First-principles data

* InAl4P2As3 (Cm), (010) surface, 4.0 Å film: HISS CBM depth below vacuum 3.47 eV
* BeHgS2 (Pmn21), (010) surface, 7.6 Å film: DFT (r2SCAN) CBM depth below vacuum 3.94 eV
* orthorhombic Mg1 O8 Sn7 (Amm2), 2D slab, thickness of 2 layers: sX-LDA (remark: doubtful) CBM depth below vacuum 2.96 eV
* monoclinic Nb1 O4 V1(001) surface (C2/m), 12.5 Å thick film: hybrid DFT (HSE06) CBM depth below vacuum 3.07 eV
* rhombohedral Se2 Te1 (R3̄m), 2D slab, thickness of 3 layers: r²SCAN+D3(BJ) CBM depth below vacuum 5.21 eV
* Cd1 P1 S1 Se2, 2D slab: DFT-LDA CBM depth below vacuum 4.17 eV
* lithium tungstate-IV(100) surface, 9.8 Å thick film: DFT (r2SCAN) CBM depth below vacuum 1.81 eV
* tetragonal Br4 Cl2 Rb2 Te1(101) surface (I4/m), 18.3 Å thick film: DFT-LDA CBM depth below vacuum 4.17 eV